1. NiCl2(10-14) surface, top Ni atom (originally bonded to 5 Cl) carrying 2 PF3, 1.44 nm² cell: r²SCAN+rVV10 (remark: another spin state is close in energy) Bader charge q of the nickel atom 0.94 e, net Bader charge of all ligands 0.21 e, displacement of the Ni atom toward the vacuum 0.62 Å, shortest Ni–surface bond length 2.40 Å, residual coordination number of the Ni atom to the surface 4